First-principles data

compound  symmetry  functional  remark  highest-frequency Γ mode without LO–TO splitting [cm⁻¹]
Ga₆AlAsSb₆  R3m  PET-OMAD-S (machine-learned potential)  without LO-TO splitting  321
gold molybdenum oxide Au₂Mo₂O₇  P1̄  DFT (PBEsol)  without LO-TO splitting  996
BaSnHf2O6  Pmm2  SevenNet-l3i5 (machine-learned potential)  without LO-TO splitting  666
intermetallic K₂Cd  P6/mmm  DFT (LDA)  without LO-TO splitting  125